Computed values

At the LAK on r²SCAN geometries level, an O atom (bonded to 2 In and 1 Ga; 3.37 Å from the defect) at interstitial H (charge +1; as a hydroxyl; nearest metals Ga at 2.5 Å, In at 2.8 Å, In at 2.9 Å, In at 3.0 Å and In at 3.0 Å) in amorphous InGaZnO4 with a low mass density of 4.75 g cm⁻³ (remark: such values missed their lab check; a learned potential made the glass; includes a lasting rearrangement of the glass) shows a nuclear quadrupole coupling constant C_Q of ¹⁷O of -3.87 MHz.